Task: estimate the r²SCAN result for gold on a lattice site adjacent to manganese at an interstitial site in diamond cubic Si [No. 227] (lowest-energy configuration for each charge state).
Answer: lowest eigenvalue of the elastic dipole tensor in charge state 0 (positive for lattice expansion) 0.9 eV, second-largest principal component of the elastic dipole tensor for charge state 0 (positive if the defect expands the lattice) 7.5 eV and highest principal component of the elastic dipole tensor, P_max (charge state 0, positive for expansion of the host) 9.6 eV

Task: estimate the r²SCAN result for a magnesium dopant on a hafnium site adjacent to a tungsten dopant on a hafnium site in monoclinic HfO2 [No. 14] (lowest-energy configuration for each charge state) (remark: the supercell may bias an open shell's anisotropy; not checked against measurements).
Answer: lowest principal value of the defect elastic dipole, q = -2, Fermi energy at the valence-band maximum (expansion positive) -7.2 eV, intermediate principal value of the elastic dipole tensor (positive = expansive) for charge state -2, Fermi level at the VBM -2.7 eV and maximum eigenvalue of the elastic dipole tensor Pij for q = -2 and EF = E_VBM (positive = expansive) 4.5 eV

Task: estimate the DD-r2SCAN result for Mg on Si's site next to N on C's site in 4H-SiC [P63mc] (in its lowest form at each charge) (remark: not checked against measurements).
Answer: lowest eigenvalue of the elastic dipole tensor in charge state 0 (positive for lattice expansion) 2.5 eV, second-largest principal component of the elastic dipole tensor for charge state 0 (positive if the defect expands the lattice) 5.5 eV and highest principal component of the elastic dipole tensor, P_max (charge state 0, positive for expansion of the host) 10.5 eV

Task: estimate the HSE result for a palladium dopant on a gallium site in CuAu-I ordered InGaAs2 [No. 115] (atomically ordered alloy, global-minimum geometry for each charge state q) (remark: the spin is unsure; not checked against measurements).
Answer: lowest principal value of the defect elastic dipole, q = -1, Fermi energy at the valence-band maximum (expansion positive) -6.3 eV, intermediate principal value of the elastic dipole tensor (positive = expansive) for charge state -1, Fermi level at the VBM 1.1 eV and maximum eigenvalue of the elastic dipole tensor Pij for q = -1 and EF = E_VBM (positive = expansive) 1.1 eV

Task: estimate the r²SCAN result for antisite gallium on the arsenic sublattice adjacent to lithium at an interstitial site in zinc-blende GaAs (lowest-energy configuration for each charge state) (remark: the spin is unsure).
Answer: lowest principal value of the defect elastic dipole, q = +1, Fermi energy at the valence-band maximum (expansion positive) -1.8 eV, intermediate principal value of the elastic dipole tensor (positive = expansive) for charge state +1, Fermi level at the VBM 8.4 eV and maximum eigenvalue of the elastic dipole tensor Pij for q = +1 and EF = E_VBM (positive = expansive) 10.5 eV

Q: What does HSE give for a scandium dopant on an indium site adjacent to an indium monovacancy in zinc-blende InP [No. 216] (at the global minimum of its migration energy profile) (remark: a rival form or path lies close; the same calculation in r2SCAN missed its lab check)?
A: The lowest principal value of the defect elastic dipole, q = -3, Fermi energy at the valence-band maximum (expansion positive) is -8.2 eV, the intermediate principal value of the elastic dipole tensor (positive = expansive) for charge state -3, Fermi level at the VBM is -7.0 eV and the maximum eigenvalue of the elastic dipole tensor Pij for q = -3 and EF = E_VBM (positive = expansive) is -6.9 eV.

Q: What does HSE give for a carbon dopant on a nitrogen site adjacent to a magnesium dopant on a silicon site in β-Si3N4 [No. 176] (lowest-energy configuration for each charge state) (remark: the supercell may bias an open shell's anisotropy; not checked against measurements)?
A: The lowest eigenvalue of the elastic dipole tensor in charge state 0 (positive for lattice expansion) is 3.7 eV, the second-largest principal component of the elastic dipole tensor for charge state 0 (positive if the defect expands the lattice) is 16.4 eV and the highest principal component of the elastic dipole tensor, P_max (charge state 0, positive for expansion of the host) is 24.5 eV.

Task: estimate the HSE result for a magnesium dopant on a boron site adjacent to an oxygen dopant on a nitrogen site in cubic BN (lowest-energy configuration for each charge state) (remark: not checked against measurements).
Answer: lowest eigenvalue of the elastic dipole tensor in charge state 0 (positive for lattice expansion) 23.0 eV, second-largest principal component of the elastic dipole tensor for charge state 0 (positive if the defect expands the lattice) 24.2 eV and highest principal component of the elastic dipole tensor, P_max (charge state 0, positive for expansion of the host) 24.2 eV

Q: What does DD-r2SCAN give for a hafnium dopant on a lanthanum site adjacent to an oxygen self-interstitial in A-type La2O3 (lowest-energy configuration for each charge state) (remark: not checked against measurements)?
A: The lowest principal value of the defect elastic dipole, q = -1, Fermi energy at the valence-band maximum (expansion positive) is 0.9 eV, the intermediate principal value of the elastic dipole tensor (positive = expansive) for charge state -1, Fermi level at the VBM is 0.9 eV and the maximum eigenvalue of the elastic dipole tensor Pij for q = -1 and EF = E_VBM (positive = expansive) is 7.6 eV.

Q: What does r²SCAN give for a tellurium dopant on a phosphorus site adjacent to a gallium monovacancy in cubic GaP (lowest-energy configuration for each charge state) (remark: the spin is unsure; not checked against measurements)?
A: The lowest eigenvalue of the elastic dipole tensor in charge state 0 (positive for lattice expansion) is 0.4 eV, the second-largest principal component of the elastic dipole tensor for charge state 0 (positive if the defect expands the lattice) is 0.4 eV and the highest principal component of the elastic dipole tensor, P_max (charge state 0, positive for expansion of the host) is 3.4 eV.

Task: estimate the DD-r2SCAN result for a tantalum dopant on a hafnium site adjacent to an oxygen monovacancy in HfZrO4 [No. 7] (atomically ordered alloy, global-minimum geometry for each charge state q) (remark: not checked against measurements).
Answer: lowest principal value of the defect elastic dipole, q = +1, Fermi energy at the valence-band maximum (expansion positive) -10.9 eV, intermediate principal value of the elastic dipole tensor (positive = expansive) for charge state +1, Fermi level at the VBM -8.7 eV and maximum eigenvalue of the elastic dipole tensor Pij for q = +1 and EF = E_VBM (positive = expansive) -2.7 eV

Task: estimate the r²SCAN result for a calcium dopant on a gallium site adjacent to a tin dopant on a gallium site in monoclinic Ga2O3 (lowest-energy configuration for each charge state) (remark: not checked against measurements).
Answer: lowest eigenvalue of the elastic dipole tensor in charge state 0 (positive for lattice expansion) 18.6 eV, second-largest principal component of the elastic dipole tensor for charge state 0 (positive if the defect expands the lattice) 19.4 eV and highest principal component of the elastic dipole tensor, P_max (charge state 0, positive for expansion of the host) 24.1 eV

Task: estimate the r²SCAN result for a silicon monovacancy in sinoite (Si2N2O) (lowest-energy configuration for each charge state) (remark: not checked against measurements).
Answer: lowest eigenvalue of the elastic dipole tensor in charge state 0 (positive for lattice expansion) -27.1 eV, second-largest principal component of the elastic dipole tensor for charge state 0 (positive if the defect expands the lattice) -4.7 eV and highest principal component of the elastic dipole tensor, P_max (charge state 0, positive for expansion of the host) 10.2 eV

Q: What does HSE give for a hafnium dopant on an aluminum site adjacent to a nitrogen dopant on an oxygen site in theta-Al2O3 (lowest-energy configuration for each charge state) (remark: not checked against measurements)?
A: The lowest eigenvalue of the elastic dipole tensor in charge state 0 (positive for lattice expansion) is 14.3 eV, the second-largest principal component of the elastic dipole tensor for charge state 0 (positive if the defect expands the lattice) is 17.1 eV and the highest principal component of the elastic dipole tensor, P_max (charge state 0, positive for expansion of the host) is 18.0 eV.